First-principles data

| formula | symmetry | method | energy above hull [meV/atom] | cohesive energy [eV/atom] | density [g/cm³] |
|---|---|---|---|---|---|
| MgSiAsP | I212121 | DFT-r2SCAN | 5 | 3.63 | 2.98 |
| Ba2YInSe5 | Cmc21 | r2SCAN+rVV10 | 0.0 | 4.71 | 5.42 |